Simulation summary

CaMgCu in Pnma | r²SCAN+rVV10 | density 3.16 g/cm³ | energy above competing phases 25 meV/atom | cohesive energy 2.81 eV/atom | states at Fermi level 0.49 per eV per atom
ZnGeSiO5 in C2/c | a calculation of effective masses (r²SCAN on HSE06's structure, without spin-orbit coupling) | hole mass in the lightest direction 1.43 mₑ | hole mass in the heaviest direction 4.70 mₑ | holes' distance to the next band at their edge 0.73 eV | electrons' least distance to the next band, among the states near their edge 2.06 eV | holes' least distance to the next band, among the states near their edge 0.25 eV
TlP2ON3 in Ima2 | hybrid DFT (HSE06) | calculated least direct gap 4.09 eV
SrY2Si3O10 in P4/mmm | hybrid DFT (HSE06) | calculated least direct gap 6.18 eV
Tb2PbC in P63/mmc | PBEsol, quasi-harmonic to first order | mean linear thermal expansion at 300 K by PBEsol 9.1 10⁻⁶/K | mean linear thermal expansion from 300 to 1000 K by PBEsol 9.5 10⁻⁶/K | mean Grüneisen parameter at 300 K by PBEsol 1.24 | thermal pressure coefficient at 300 K by PBEsol 2.11 MPa/K
ZrOS in R-3m | DFT (r2SCAN) | density 4.43 g/cm³ | energy above competing phases 69 meV/atom; vs experiment: ZrOS (phase not stated): density 4.87 g/cm³
LiScSe2 in R-3m | hybrid DFT (HSE06) | calculated least direct gap 2.99 eV
Li2AlSi2 in I41/amd | DFT (r2SCAN) | volume 16.0 Å³ per atom
Ba3AcGaSi7 in P-6m2 | DFT (r2SCAN) | share of sunlight that a flat surface absorbs 43 % | plasmonic quality −ε1/ε2 at 555 nm 0.00 | reflectance at 555 nm 30 % | transmittance of daylight through a film 10 nm thick 51 % | contrast of the reflectance between polarisations at 555 nm 4 points | ratio of the second-greatest to the greatest of the three principal plasma energies 1
CeThN2Te in P4/nmm | hybrid DFT (HSE06) | calculated least direct gap 1.44 eV
ThPdSn in P-62m | DFT (r2SCAN) | density 10.71 g/cm³ | energy above competing phases 126 meV/atom | cohesive energy 5.26 eV/atom | states at Fermi level 0.59 per eV per atom
Cu3GaBr2Cl4 in P31m | r²SCAN+D4 | volume 24.1 Å³ per atom
ZnCl2 in I-42d | rev-vdW-DF2 | magnetic moment 0.00 μB per atom
Li3Lu(BO3)2 in P-3 | DFT (r2SCAN) | volume 10.0 Å³ per atom
Rb2AuICl6 in Cmmm | hybrid DFT (HSE06) | calculated least direct gap 1.28 eV
NaZr3N4 in Pm-3m | DFT (r2SCAN) | formation energy -1.57 eV per atom
BaPdGe in P213 | DFT (r2SCAN) | share of sunlight that a flat surface absorbs 50 % | plasmonic quality −ε1/ε2 at 633 nm 0.00 | reflectance at 633 nm 48 % | transmittance of daylight through a film 10 nm thick 26 %
ThTiO4 in I41/amd | DFT (r2SCAN) | formation energy -3.74 eV per atom
K5V3F20 in P-1 | hybrid DFT (HSE06) | calculated least direct gap 3.50 eV
Zr2GeSiTe2 in P-4m2 | phonons alone in PBEsol, at 300 K | mean free path of electrons at 300 K 28.3 nm
RbNaZnTe2 in Cccm | r²SCAN+rVV10 | density 4.31 g/cm³ | energy above competing phases 12 meV/atom | cohesive energy 2.68 eV/atom
VOBr2 in Immm | r²SCAN+rVV10 | calculated band gap 0.48 eV
Sr2NbO4 in P4/mmm | DFT (r2SCAN) | calculated band gap 0.00 eV
Ag4Br5Cl in Cm | r²SCAN+rVV10 | field gradient Vzz at Cl 41.96 10²¹ V/m² | asymmetry η of the gradient at Cl 0.15 | quadrupole resonance frequency of ³⁵Cl 41.60 MHz | quadrupole coupling of ³⁵Cl 82.89 MHz